| Compound | Symmetry | Theory | net spin moment [μB per atom] |
|---|---|---|---|
| rhombohedral Sb | R-3m | DFT (PBE) | 0.00 |